First-principles data

compound  symmetry  system  method  result
W₃N  #182  -  rev-vdW-DF2  V/N 13 Å3/atom
Pt2CuSi  P4/mmm  on the lattice of Rh2CuSi  r²SCAN  DOS within ~0.2 eV of EF 0.370 states/eV per atom; ⟨vF⟩ 6.412 10⁵ m/s; direction-averaged ωp 6.561 eV; ab-plane unscreened plasma frequency 6.204 eV; c-axis unscreened plasma energy 7.224 eV; ⟨ρλ⟩ (orientational average) 9.619 10⁻¹⁶ Ω m²
ordered SnS₀.₂₅Se₀.₅Te₀.₂₅  #123  -  SevenNet-l3i5 (machine-learned potential)  enthalpy of formation -0.4 eV/atom
HgMgZnS2Se  Pm  -  HSE  V/N 24 Å3/atom